interstitial Nb atom in amorphous hydrogenated silicon carbonitride, a-SiCN:H, containing 39 at.% H, total cell charge 0, mean over cells of the lowest-energy site
functional: r2SCAN meta-GGA
remark: not checked against measurements; the glass is a bond-switching model
solution energy referenced to bulk Nb: 2.00 eV
solution energy (atomic Nb reference): -4.42 eV

platinum dialuminide (space group Fm-3m), Zn substituting for Pt (ZnPt)
functional: RPBE on r2SCAN geometries
remark: not checked against measurements
Zn impurity formation energy, referenced to bulk Zn and bulk Pt: 2.47 eV

Ti3SiC2 (space group P63/mmc), interstitial Ge
functional: RPBE on r2SCAN geometries
remark: not checked against measurements; it pushes an atom of Si off its site
solution energy of Ge relative to bulk Ge: 1.07 eV

Nb2N (space group P-31m), interstitial C, most stable site, C taken from diamond
functional: RPBE on rescaled r2SCAN geometries
remark: not checked against measurements; the lowest interstitial has a host atom off its site, which may take a high barrier to reach; in the undisturbed crystal it would dissolve less, bind to vacancies more strongly and perhaps move faster
heat of solution without zero-point correction: -0.44 eV

interstitial Ir atom in amorphous hydrogenated silicon carbonitride, a-SiCN:H, containing 21 at.% H, +3 charge state, Fermi level at the middle of the gap, averaged over supercells using the most stable site in each
functional: DD-PBE0 on r2SCAN geometries
remark: not checked against measurements; the glass is a bond-switching model; the guest binds to a flaw of the glass in some cells
solution energy (atomic Ir reference): -3.45 eV

hafnium nitride (space group Fm-3m), Os substituting for N (OsN), chemical potentials bounded by the elemental phases or spontaneous vacancy formation, competing compounds not considered
functional: PBEsol on r2SCAN geometries
remark: not checked against measurements
solution energy of Os under Hf-rich conditions, relative to bulk Os: 5.36 eV
solution energy of Os under N-rich conditions, relative to bulk Os: 7.26 eV

additional yttrium atom in the amorphous Ni50Ta50 matrix, initial guess: largest voids, structure relaxed, mean across sites
functional: r2SCAN meta-GGA
remark: not checked against measurements; a learned potential made the glass
solution energy referenced to bulk Y: 1.73 eV

extra Y atom in OSG (SiCOH) in which one quarter of the bridges are CH2, +3 charge state, Fermi level at the middle of the gap, averaged over supercells using the most stable site in each
functional: r2SCAN+rVV10 on r2SCAN geometries
remark: not checked against measurements; the glass is a bond-switching model
solution energy referenced to bulk Y: 2.27 eV
solution energy (atomic Y reference): -2.07 eV

NbSi2 (space group P6222), B trapped at a vacancy of Si, B next to 7 Si and 5 Nb, including the vacancy's formation, B taken from α-rhombohedral B, removed Si referred to the pure element
functional: RPBE on rescaled r2SCAN geometries
remark: not checked against measurements
heat of solution without zero-point correction: 1.61 eV

additional lithium atom in the amorphous Ta50C25N25 matrix, initial guess: largest voids, structure relaxed, mean across sites
functional: RPBE on r2SCAN geometries
remark: not checked against measurements; a learned potential made the glass; the glass settled further at some sites
solution energy referenced to bulk Li: -0.44 eV

Ru2Al3 (space group I4/mmm), Cr on Ru's site, rich limits set by the pure elements or spontaneous vacancies, ignoring other compounds
functional: RPBE on r2SCAN geometries
remark: not checked against measurements
solution energy of Cr under Ru-rich conditions, relative to bulk Cr: 1.35 eV
solution energy of Cr under Al-rich conditions, relative to bulk Cr: -0.33 eV

niobium monocarbide (space group Fm-3m), Si at an interstitial site (Si_i)
functional: PBEsol on r2SCAN geometries
remark: not checked against measurements; the ideal crystal is unstable in this method
solution energy of Si relative to bulk Si: 6.05 eV

tantalum nitride (space group P-62m), I bound to the Ta vacancy, lowest-energy Ta site, I coordinated by 3 N and 1 Ta, vacancy formation energy included, I referenced to I2 gas and Ta to the pure element
functional: r2SCAN+rVV10 on rescaled r2SCAN geometries
remark: not checked against measurements
heat of solution without zero-point correction: 8.08 eV
dissolution energy with r2SCAN zero-point correction: 8.09 eV

titanium disilicide (space group Cmcm), Sn substituting for Ti (SnTi)
functional: optB86b-vdW on r2SCAN geometries
remark: not checked against measurements
Sn impurity formation energy, referenced to bulk Sn and bulk Ti: 5.96 eV

MoC (space group P-6m2), Ta on Mo's site, rich limits set by the pure elements or spontaneous vacancies, ignoring other compounds
functional: r2SCAN meta-GGA
remark: not checked against measurements
solution energy of Ta under Mo-rich conditions, relative to bulk Ta: -0.27 eV
solution energy of Ta under C-rich conditions, relative to bulk Ta: -0.70 eV

iridium oxide (space group P42/mnm), K substituting for Ir (KIr)
functional: optB86b-vdW on r2SCAN geometries
remark: not checked against measurements
K impurity formation energy, referenced to bulk K and bulk Ir: 2.27 eV

SiN:H (Si-rich, amorphous, H content 13 at.%, model Si52N56H16), one Ar atom, deepest energy well in a single cell, centered 2.11 Å from the closest atom of the undisturbed matrix, with a closest contact of 2.38 Å between Ar and H
functional: r2SCAN+rVV10
remark: not checked against measurements; the glass is a bond-switching model
dissolution energy (referenced to the free gas, negative if favorable): 0.32 eV
ZPE term in the dissolution energy: 0.02 eV

ruthenium monosilicide (space group Pm-3m), Al substituting for Si (AlSi)
functional: RPBE on r2SCAN geometries
remark: not checked against measurements
Al impurity formation energy, referenced to bulk Al and bulk Si: -0.63 eV

N6Ta5 (space group P63/mcm), Os at an interstitial site (Os_i)
functional: r2SCAN meta-GGA
remark: not checked against measurements; the ideal crystal is unstable in this method
solution energy of Os relative to bulk Os: 5.55 eV

copper dialuminide (space group I4/mcm), Sc substituting for Al (ScAl)
functional: RPBE on r2SCAN geometries
remark: not checked against measurements
Sc impurity formation energy, referenced to bulk Sc and bulk Al: -0.71 eV

amorphous SnO2, one He atom, at one cell's lowest site, centred 1.9 Å from the nearest atom of the undisturbed glass, closest contact He to O 2.27 Å
functional: r2SCAN+rVV10
remark: not checked against measurements; a learned potential made the glass
dissolution energy (referenced to the free gas, negative if favorable): 0.43 eV
ZPE term in the dissolution energy: 0.06 eV

additional iron atom in the amorphous HfO2 matrix, -1 charge state, Fermi level at the middle of the gap, averaged over supercells using the most stable site in each
functional: r2SCAN+rVV10 on r2SCAN geometries
remark: not checked against measurements; a learned potential made the glass; charge or spin leaves the guest in some cells; the glass settled further in some cells
solution energy referenced to bulk Fe: 3.85 eV
solution energy (atomic Fe reference): -1.03 eV

tungsten disilicide (space group I4/mmm), Fe at an interstitial site (Fe_i)
functional: RPBE on r2SCAN geometries
remark: not checked against measurements; may not be converged with the cell's size
solution energy of Fe relative to bulk Fe: 3.12 eV

Nb4N3 (space group I4/mmm), silver-on-nitrogen substitution, lowest-energy inequivalent site
functional: r2SCAN meta-GGA
remark: not checked against measurements
Ag impurity formation energy, referenced to bulk Ag and N2: 8.65 eV

Ni2Si (space group Pnma), Zr on Ni's site, the lowest of the inequivalent sites, rich limits set by the pure elements or spontaneous vacancies, ignoring other compounds
functional: r2SCAN meta-GGA
remark: not checked against measurements
solution energy of Zr under Ni-rich conditions, relative to bulk Zr: 1.02 eV
solution energy of Zr under Si-rich conditions, relative to bulk Zr: 0.23 eV

nickel disilicide (space group Fm-3m), Sb substituting for Si (SbSi)
functional: r2SCAN meta-GGA
remark: not checked against measurements
Sb impurity formation energy, referenced to bulk Sb and bulk Si: 2.13 eV

nickel monosilicide (space group Pnma), C at an interstitial site (C_i), energetically preferred site, C with 3 Si and 3 Ni neighbors, CH4 as the C source, H2 released
functional: r2SCAN meta-GGA
remark: not checked against measurements
heat of solution without zero-point correction: 4.48 eV
zero-point-corrected energy of solution ΔE_sol: 3.94 eV

AlNTi2 (space group P63/mmc), Mg substituting for Al (MgAl)
functional: RPBE on r2SCAN geometries
remark: not checked against measurements
Mg impurity formation energy, referenced to bulk Mg and bulk Al: 1.11 eV

AlOs (space group Pm-3m), In substituting for Al (InAl), chemical potentials bounded by the elemental phases or spontaneous vacancy formation, competing compounds not considered
functional: r2SCAN meta-GGA
remark: not checked against measurements
solution energy of In under Os-rich conditions, relative to bulk In: 1.72 eV
solution energy of In under Al-rich conditions, relative to bulk In: 2.61 eV

titanium monosilicide (space group No. 62), substitutional potassium impurity at the titanium site
functional: r2SCAN meta-GGA
remark: not checked against measurements
K impurity formation energy, referenced to bulk K and bulk Ti: 6.22 eV

excess Bi atom dissolved in porous OSG (SiCOH) at two methyl groups per three Si, -1 charge state, Fermi level at the middle of the gap, averaged over supercells using the most stable site in each
functional: r2SCAN meta-GGA
remark: not checked against measurements; the glass is a bond-switching model
solution energy referenced to bulk Bi: 4.02 eV
solution energy (atomic Bi reference): 1.74 eV

Zr (space group P63/mmc), Au on Zr's site
functional: RPBE on r2SCAN geometries
remark: not checked against measurements
solution energy of Au relative to bulk Au: -0.72 eV